Compound	Space group	Functional	net magnetic moment μ [μB per atom]
KPdBr4F	P4/mcc	r2SCAN+rVV10	0.1
Rb2NaLu3F12	P2_1/m	r2SCAN meta-GGA	0.0
Ni2GaAl2Si	P-4m2	r2SCAN meta-GGA	0.0
NaCaAgO2	I4mm	LAK	0.0
Cu2ZnSiTe4	Pm	r2SCAN+rVV10	0.0
Ti7Rh9	C2/m	r2SCAN meta-GGA	0.0
thortveitite-type calcium pyroarsenate	-	r2SCAN meta-GGA	0.0
LaCu2Si2	I4/mmm	r2SCAN+rVV10	0.0
SrSi(PO4)2	P-3	r2SCAN meta-GGA	0.0
Li4Pd2As	R-3m	r2SCAN meta-GGA	0.0
KBi	Cmcm	r2SCAN+rVV10	0.0
RhSn2	Fm-3m	r2SCAN meta-GGA	0.0